Simulation summary

Calculations on Ru (Fm-3m) (in compression along [110], other stresses relaxed) with r²SCAN (remark: not checked against measurements; approximate; only a few wavevectors were tested) yield an ideal strength (true stress, limited by phonon instability) of 52.5 GPa and a critical engineering compressive strain εc for the first lattice instability of 7.5 %.

With r²SCAN, we obtain for CW (P-6m2) (WC-type, [0001] tension under a constant hydrostatic tensile stress of 2 GPa, other stress components relaxed, stress and strain relative to the hydrostatic state) (remark: not checked against measurements; approximate; only a few wavevectors were tested) an ideal strength (true stress, limited by phonon instability) of 81.9 GPa and an engineering strain at which the crystal first becomes unstable in tension of 12.4 %.